Calculated properties

At the HSE06 on r²SCAN geometries level, rutile GeO₂ (P42/mnm) doped with Mo on 4.17% of the Ge sites (1.5×10²¹ cm⁻³) (non-SOC calculation, ordered array of neutral impurities, host at its undoped r2SCAN lattice constants) (remark: not checked against measurements) shows a calculated mean energy of the lowest majority-spin Mo d level in the gap (above the valence band edge) of 0.97 eV, a calculated bottom of the lowest majority-spin Mo d level in the gap (above the valence band edge) of 0.97 eV, a calculated top of the lowest majority-spin Mo d level in the gap (above the valence band edge) of 0.97 eV, a filling of the lowest majority-spin Mo d level in the gap of 100 % and a share on Mo of the lowest majority-spin Mo d level in the gap of 78 %.